Relaxed structures from a DFT study of As on Al's site at the Al core of the 90° Shockley partial in AlAs (F-43m)

They can include metastable forms and reference structures, such as a clean host or a free molecule. Learned potentials proposed many of the starting structures, and made any amorphous part.

The defect in the dipole's cell (Al287As289), relaxed in r2SCAN:
576
Lattice="19.6482 -19.728 0.0167 22.0094 19.728 -0.0284 0 0 16.0645" pbc="T T T"
Al 17.998 -12.739 0.01
As 10.988 -10.273 0.019
As 17.977 -10.272 0.011
As 24.898 -10.234 0.006
Al 20.298 -9.446 0.011
As 20.345 -6.984 0.014
As 27.235 -6.984 0.011
Al 15.714 -6.154 0.01
Al 29.549 -6.196 0.029
Al 8.653 -6.086 0.018
Al 22.667 -6.149 0.014
As 15.829 -3.69 0.006
As 22.801 -3.688 0.015
As 29.611 -3.739 0.026
As 8.611 -3.594 0.016
Al 3.847 -2.863 0.005
Al 18.197 -2.881 0.012
Al 25.134 -2.854 0.017
As 3.504 -0.411 0.018
As 18.506 -0.431 0.005
Al 20.86 0.42 0.015
Al 8.264 0.481 0.008
As 14.18 2.896 0.001
As 21.158 2.871 0.006
Al 16.542 3.676 0.009
Al 23.505 3.711 0.012
As 16.677 6.128 0.007
As 30.641 6.124 0.013
As 23.622 6.174 0.006
Al 12.152 6.978 -0.01
Al 18.994 6.967 0.003
Al 25.962 6.99 0.012
Al 32.984 6.958 -0.005
As 12.149 9.414 0.001
As 19.044 9.425 0.002
As 26.007 9.463 0
Al 14.462 10.19 0.009
Al 21.352 10.272 -0.005
Al 28.338 10.293 0.008
As 14.451 12.621 0.027
As 21.33 12.735 -0.015
As 28.337 12.777 -0.007
Al 23.639 13.567 -0.016
Al 10.948 -2.711 0.073
Al 13.616 0.503 0.07
Al 30.631 3.638 0.057
Al 31.941 -3.025 0.16
As 10.803 -0.24 0.36
As 32.492 -0.62 0.547
As 34.79 -0.626 1.694
As 14.978 -0.399 1.948
As 16.976 -16.854 2.003
Al 19.282 -16.019 2.008
As 19.171 -13.559 2.014
As 26.062 -13.503 1.993
Al 14.467 -12.779 2.016
Al 21.476 -12.726 2.013
As 14.474 -10.289 2.015
As 21.454 -10.268 2.015
As 28.336 -10.263 1.995
Al 16.808 -9.457 2.021
Al 30.646 -9.493 2.017
Al 9.824 -9.424 2.033
Al 23.759 -9.424 2.017
As 30.637 -7.065 2.033
As 16.858 -6.983 2.026
As 23.802 -6.971 2.019
As 9.845 -6.922 2.025
Al 19.199 -6.162 2.022
Al 12.201 -6.122 2
Al 26.115 -6.146 2.019
As 5.073 -3.656 2.024
As 19.334 -3.698 2.025
As 26.228 -3.692 2.024
As 12.279 -3.647 1.965
Al 35.151 -3.052 1.979
Al 14.671 -2.855 2.009
Al 21.683 -2.857 2.021
Al 28.553 -2.891 2.049
Al 7.403 -2.791 2.042
As 22.022 -0.408 2.002
As 28.853 -0.439 2.02
As 7.094 -0.328 2.031
Al 4.676 0.45 1.992
Al 17.36 0.411 1.978
Al 24.409 0.42 1.993
Al 39.331 0.418 1.967
As 4.234 2.886 1.991
As 17.687 2.856 2.001
As 24.68 2.876 2.003
Al 34.171 3.559 1.998
Al 20.02 3.697 2.004
Al 27.061 3.661 2.025
Al 6.482 3.786 1.976
Al 13.178 3.758 2.05
As 27.133 6.141 2.011
As 34.144 6.068 1.991
As 13.263 6.194 2.022
As 20.146 6.156 2.007
Al 29.482 6.946 2.039
Al 8.709 7.029 1.951
Al 15.577 6.97 2.023
Al 22.468 6.996 2.009
As 15.603 9.411 2.027
As 29.51 9.441 2.014
As 22.516 9.461 2.003
Al 17.899 10.25 2.009
Al 24.839 10.291 2.004
As 17.871 12.703 2.003
As 24.826 12.761 1.994
Al 20.16 13.551 1.991
Al 27.15 13.599 2.001
As 20.055 16.009 1.975
Al 22.341 16.852 1.972
As 22.029 19.309 1.959
Al 32.955 -6.35 2.066
As 32.927 -3.953 2.15
As 31.745 2.797 2.084
As 10.883 2.966 2.08
Al 31.148 0.387 2.3
Al 10.582 0.579 2.651
As 38.118 -0.418 3.914
Al 35.645 0.339 3.877
As 20.447 -16.849 4.012
Al 22.735 -16.004 4.016
As 15.664 -13.593 4.019
As 22.632 -13.549 4.019
Al 17.987 -12.754 4.02
Al 24.921 -12.702 4.015
As 10.989 -10.298 4.032
As 17.977 -10.286 4.022
As 24.897 -10.253 4.021
Al 20.298 -9.452 4.023
Al 13.317 -9.443 4.028
Al 27.2 -9.437 4.009
As 13.35 -6.954 4.03
As 20.351 -6.99 4.024
As 27.219 -6.996 4.024
Al 29.528 -6.206 4.039
Al 15.7 -6.141 4.032
Al 22.671 -6.144 4.026
Al 8.69 -6.045 4.038
As 36.286 -3.758 4.028
As 15.805 -3.664 4.041
As 22.809 -3.688 4.025
As 8.724 -3.516 4.04
Al 3.818 -2.863 4.013
Al 11.203 -2.884 4.037
Al 18.184 -2.863 4.026
Al 25.141 -2.849 4.042
As 3.504 -0.406 3.972
As 18.474 -0.409 4.011
As 25.481 -0.406 4.028
Al 1.157 0.427 3.976
Al 20.852 0.42 3.996
As 35.42 2.809 3.985
As 14.324 2.885 4.016
As 21.171 2.872 4.002
As 7.547 3.059 4.021
Al 16.628 3.704 4.03
Al 23.519 3.703 4.008
Al 37.757 3.662 3.975
Al 9.799 3.944 4.02
As 16.715 6.153 4.027
As 23.632 6.171 4.008
As 9.83 6.347 4.001
Al 32.981 6.929 4.012
Al 19.022 6.981 4.019
Al 25.97 6.992 4.012
Al 12.152 7.052 4.02
As 19.054 9.435 4.013
As 12.154 9.478 4.019
As 26.017 9.47 4.007
Al 14.472 10.226 4.042
Al 21.358 10.276 4.01
Al 28.351 10.304 4.016
As 21.327 12.736 3.999
As 28.365 12.799 4.005
Al 16.723 13.52 4.015
Al 23.633 13.565 3.997
As 23.526 16.026 3.982
Al 18.883 16.867 3.97
As 29.565 -3.777 4.066
Al 31.849 -2.96 4.125
As 32.288 -0.62 4.103
Al 14.19 0.437 4.093
Al 27.87 0.361 4.144
Al 8.105 0.68 4.072
As 28.205 2.832 4.052
Al 30.612 3.59 4.12
As 30.641 6.088 4.063
As 14.454 12.651 4.07
As 11.999 -0.557 4.197
Al 10.485 0.622 5.597
Al 39.313 0.41 5.92
As 16.952 -16.861 6.014
Al 19.265 -16.028 6.018
As 19.163 -13.566 6.028
As 26.049 -13.488 6.042
Al 14.492 -12.764 6.031
Al 21.47 -12.73 6.028
As 14.487 -10.286 6.032
As 21.449 -10.27 6.032
As 28.331 -10.208 6.034
Al 16.818 -9.458 6.03
Al 30.65 -9.454 6.042
Al 9.824 -9.438 6.04
Al 23.754 -9.423 6.026
As 16.868 -6.99 6.027
As 23.797 -6.97 6.035
As 9.843 -6.94 6.044
Al 19.203 -6.164 6.029
Al 26.112 -6.144 6.034
As 5.037 -3.685 6.016
As 19.336 -3.703 6.023
As 26.229 -3.698 6.049
Al 21.676 -2.86 6.024
Al 35.143 -2.905 6.033
Al 7.35 -2.812 6.017
As 34.891 -0.456 6.025
As 6.887 -0.366 5.976
As 21.973 -0.409 6.005
Al 4.561 0.442 5.996
Al 24.317 0.428 6.006
As 4.203 2.89 6.016
As 17.753 2.863 6.027
As 24.653 2.883 6.024
As 10.936 2.999 5.957
Al 34.231 3.621 6.032
Al 20.066 3.701 6.022
Al 27.025 3.693 6.034
Al 6.448 3.798 6.042
Al 13.253 3.759 6.017
As 34.178 6.109 6.018
As 13.278 6.201 6.011
As 20.171 6.162 6.022
As 27.115 6.164 6.028
Al 15.592 6.986 6.035
Al 22.487 6.994 6.019
Al 29.467 6.957 6.05
Al 8.682 7.093 6.013
As 15.612 9.425 6.046
As 29.504 9.444 6.028
As 22.522 9.458 6.015
Al 17.912 10.251 6.021
Al 24.841 10.281 6.015
As 17.884 12.698 6.011
As 24.815 12.748 6.004
Al 20.167 13.563 6.004
Al 27.134 13.575 6.005
As 20.055 16.023 5.981
Al 22.342 16.862 5.985
As 22.044 19.322 5.955
As 30.65 -7.025 6.05
Al 32.954 -6.254 6.089
Al 12.2 -6.135 6.066
As 32.921 -3.829 6.142
As 12.279 -3.655 6.102
Al 14.686 -2.821 6.078
Al 28.53 -2.799 6.058
As 29.103 -0.444 6.079
Al 17.437 0.412 6.086
As 31.895 2.755 6.131
As 15.091 -0.375 6.191
Al 32.465 0.315 6.285
As 10.106 -0.457 7.749
Al 27.769 0.372 7.902
Al 36.032 0.401 7.938
As 20.428 -16.855 8.029
Al 22.71 -16.01 8.036
As 15.679 -13.565 8.045
As 22.623 -13.55 8.038
Al 18 -12.739 8.041
Al 24.9 -12.668 8.034
As 17.978 -10.274 8.043
As 24.892 -10.226 8.039
Al 13.32 -9.469 8.048
Al 20.298 -9.446 8.041
Al 27.196 -9.407 8.042
As 13.376 -6.992 8.05
As 20.34 -6.985 8.044
As 27.228 -6.967 8.048
Al 8.611 -6.152 8.047
Al 15.722 -6.174 8.043
Al 22.659 -6.148 8.041
As 36.304 -3.793 8.01
As 8.523 -3.688 8.043
As 15.861 -3.714 8.041
As 22.776 -3.69 8.043
Al 3.834 -2.861 8.032
Al 18.221 -2.882 8.044
Al 25.1 -2.85 8.03
Al 10.845 -2.835 7.969
As 3.524 -0.404 8.048
As 25.395 -0.402 8.03
As 38.342 -0.433 7.997
Al 1.157 0.422 8.013
Al 20.9 0.422 8.034
As 28.173 2.835 8.038
As 35.479 2.829 8.036
As 7.604 2.917 8.01
As 21.184 2.875 8.038
As 14.414 3.028 8.019
Al 23.519 3.71 8.036
Al 37.794 3.699 8.013
Al 9.846 3.834 7.968
Al 16.701 3.772 8.03
As 16.757 6.207 8.036
As 23.626 6.172 8.035
As 9.837 6.263 7.99
Al 32.968 6.931 8.023
Al 12.151 7.024 8.014
Al 19.056 7.013 8.032
Al 25.96 6.985 8.039
As 12.154 9.453 8.019
As 19.073 9.461 8.031
As 25.996 9.453 8.03
Al 21.375 10.291 8.023
Al 28.325 10.264 8.036
As 21.338 12.749 8.013
As 28.302 12.736 8.021
Al 16.734 13.496 8.019
Al 23.644 13.573 8.012
As 23.537 16.034 7.996
Al 18.908 16.831 8.005
As 10.982 -10.297 8.052
Al 29.543 -6.186 8.058
As 29.597 -3.741 8.062
As 18.588 -0.44 8.052
Al 7.872 0.453 8.052
Al 30.585 3.571 8.087
As 30.631 6.076 8.053
Al 14.463 10.24 8.051
As 14.442 12.677 8.082
Al 31.913 -3.023 8.215
Al 13.995 0.626 8.204
As 32.425 -0.615 8.682
Al 11.644 0.68 9.222
As 34.742 -0.615 9.758
As 12.262 -3.575 9.931
As 10.969 2.962 9.919
As 16.992 -16.849 10.039
Al 19.295 -16.015 10.048
As 19.174 -13.558 10.049
As 26.049 -13.497 10.024
Al 21.478 -12.727 10.049
As 21.45 -10.27 10.049
As 28.331 -10.247 10.038
Al 30.652 -9.502 10.046
As 30.649 -7.078 10.05
Al 12.194 -6.079 10.011
As 26.186 -3.703 10.046
Al 35.156 -3.036 10.022
Al 14.708 -2.836 10.019
As 28.753 -0.451 9.985
Al 24.293 0.441 10.035
Al 39.403 0.432 10.004
As 4.206 2.877 10.023
As 17.75 2.862 10.042
Al 34.181 3.565 10.031
Al 20.058 3.703 10.048
Al 27.034 3.684 10.049
Al 6.445 3.792 9.976
Al 13.232 3.83 9.985
As 34.136 6.069 10.029
As 20.168 6.162 10.043
As 13.292 6.254 10.031
Al 15.607 7.002 10.039
Al 22.482 7 10.043
Al 8.693 7.052 9.996
As 29.51 9.437 10.045
As 22.521 9.463 10.036
Al 17.917 10.26 10.04
Al 24.839 10.289 10.037
As 17.887 12.708 10.035
As 24.818 12.756 10.026
Al 20.177 13.552 10.026
Al 27.138 13.586 10.03
As 20.076 16.009 10.01
Al 22.361 16.853 10.011
As 22.09 19.313 10.014
Al 14.466 -12.782 10.054
As 14.472 -10.295 10.064
Al 16.808 -9.464 10.055
Al 9.825 -9.424 10.061
Al 23.753 -9.428 10.052
As 16.858 -6.993 10.065
As 23.787 -6.975 10.051
As 9.847 -6.923 10.051
Al 32.946 -6.301 10.135
Al 19.195 -6.168 10.058
Al 26.099 -6.157 10.054
As 5.044 -3.673 10.051
As 19.324 -3.705 10.069
Al 21.664 -2.86 10.055
Al 28.501 -2.911 10.053
Al 7.364 -2.812 10.077
As 15.216 -0.427 10.062
As 21.955 -0.407 10.071
Al 4.639 0.438 10.078
Al 17.509 0.405 10.065
As 31.74 2.763 10.148
As 24.655 2.888 10.056
As 27.12 6.157 10.052
Al 29.476 6.941 10.064
As 15.619 9.438 10.051
As 7.019 -0.352 10.175
As 32.902 -3.875 10.251
Al 31.02 0.386 10.421
As 11.724 -0.349 11.503
As 38.163 -0.424 11.927
Al 35.764 0.404 11.853
Al 9.828 3.825 11.908
As 29.485 -3.914 12.044
As 36.305 -3.774 12.048
Al 11.168 -2.754 11.982
Al 1.189 0.429 12.049
Al 14.032 0.414 12.011
Al 27.687 0.409 11.977
As 35.456 2.849 12.014
As 14.295 2.869 11.979
As 7.541 3.062 12.007
Al 16.604 3.687 12.032
Al 37.794 3.688 12.008
As 16.709 6.138 12.044
As 9.847 6.254 11.99
Al 32.98 6.947 12.043
Al 12.148 7.031 12.033
Al 19.017 6.971 12.047
As 19.056 9.425 12.045
As 26.016 9.479 12.046
Al 21.36 10.27 12.045
Al 28.351 10.312 12.044
As 21.335 12.73 12.035
As 28.366 12.806 12.033
Al 16.734 13.5 12.046
Al 23.64 13.562 12.035
As 23.537 16.023 12.023
Al 18.902 16.849 12.001
As 20.456 -16.851 12.057
Al 22.744 -16.012 12.062
As 15.675 -13.576 12.055
As 22.629 -13.559 12.058
Al 17.998 -12.746 12.055
Al 24.917 -12.717 12.053
As 10.986 -10.281 12.067
As 17.978 -10.282 12.059
As 24.883 -10.273 12.057
Al 20.298 -9.453 12.058
Al 27.189 -9.479 12.058
Al 13.308 -9.409 12.059
As 20.343 -6.994 12.061
As 27.187 -7.044 12.06
As 13.333 -6.905 12.056
Al 29.506 -6.327 12.059
Al 22.66 -6.153 12.059
Al 15.698 -6.138 12.066
Al 8.69 -6.035 12.059
As 15.795 -3.669 12.074
As 22.781 -3.696 12.061
As 8.72 -3.509 12.052
Al 3.83 -2.867 12.06
Al 18.178 -2.865 12.071
Al 25.102 -2.865 12.054
As 3.534 -0.408 12.084
As 18.502 -0.416 12.131
As 25.368 -0.41 12.053
Al 20.854 0.425 12.096
As 28.19 2.843 12.078
As 21.161 2.877 12.071
Al 23.504 3.717 12.06
As 30.636 6.104 12.098
As 23.626 6.181 12.056
Al 25.963 7.004 12.054
As 12.15 9.458 12.052
Al 14.47 10.206 12.068
As 14.462 12.634 12.098
Al 31.708 -3.05 12.249
Al 8.069 0.704 12.167
Al 30.611 3.612 12.15
As 31.177 -0.63 12.751
As 10.33 0.522 13.257
As 28.898 -0.607 13.847
As 34.855 -0.486 13.885
As 10.877 2.887 13.884
As 16.964 -16.858 14.048
Al 28.48 -3.027 14.05
Al 35.14 -2.949 14.033
Al 39.318 0.416 13.957
Al 13.198 3.691 13.977
As 13.244 6.142 14.031
As 34.192 6.152 14.046
Al 8.721 7.007 14.031
As 17.886 12.675 14.043
As 24.825 12.753 14.043
Al 20.167 13.547 14.037
Al 27.148 13.586 14.042
As 20.063 16.01 14.014
Al 22.349 16.854 14.023
As 22.034 19.313 13.993
Al 19.278 -16.026 14.058
As 19.164 -13.566 14.065
As 26.065 -13.502 14.075
Al 14.505 -12.734 14.062
Al 21.471 -12.735 14.065
As 14.489 -10.257 14.058
As 21.443 -10.278 14.067
As 28.344 -10.279 14.065
Al 30.652 -9.494 14.083
Al 9.827 -9.411 14.075
Al 16.822 -9.446 14.065
Al 23.747 -9.442 14.062
As 30.646 -7.063 14.089
As 16.866 -6.98 14.064
As 23.778 -6.992 14.068
As 9.846 -6.906 14.071
Al 32.955 -6.306 14.113
Al 19.203 -6.163 14.068
Al 26.091 -6.193 14.068
Al 12.177 -6.037 14.076
As 5.069 -3.673 14.057
As 19.333 -3.704 14.068
As 26.162 -3.746 14.068
As 12.213 -3.518 14.103
Al 21.675 -2.863 14.073
Al 7.392 -2.799 14.053
Al 14.635 -2.832 14.09
As 7.01 -0.357 14.124
As 21.989 -0.412 14.086
Al 4.641 0.439 14.102
Al 17.304 0.417 14.115
Al 24.324 0.443 14.076
As 4.241 2.883 14.055
As 17.667 2.856 14.071
As 24.651 2.893 14.069
Al 20.009 3.692 14.071
Al 27.017 3.702 14.064
Al 34.272 3.68 14.059
Al 6.49 3.79 14.066
As 20.142 6.152 14.063
As 27.118 6.172 14.064
Al 15.564 6.937 14.051
Al 22.466 6.991 14.062
Al 29.465 6.985 14.081
As 15.602 9.379 14.068
As 22.516 9.455 14.055
As 29.507 9.47 14.06
Al 17.901 10.224 14.052
Al 24.839 10.285 14.054
As 32.924 -3.874 14.165
As 14.872 -0.375 14.164
As 31.939 2.826 14.158
Al 32.622 0.435 14.393
Al 35.968 0.377 15.878
As 36.298 -3.803 16.023
As 25.548 -0.408 16.012
As 38.288 -0.439 15.992
Al 1.138 0.423 16.049
Al 27.948 0.417 16.014
As 35.471 2.818 16.049
As 28.231 2.864 16.042
Al 9.861 3.696 16.03
Al 37.789 3.692 16.04
As 9.867 6.153 16.023
Al 16.729 13.48 16.041
As 23.543 16.03 16.034
Al 18.899 16.826 16.022
As 20.446 -16.851 16.065
Al 22.736 -16.009 16.069
As 15.676 -13.568 16.072
As 22.631 -13.551 16.07
Al 24.912 -12.678 16.067
Al 13.32 -9.434 16.068
Al 27.208 -9.431 16.062
As 13.361 -6.949 16.054
As 7.61 2.881 16.052
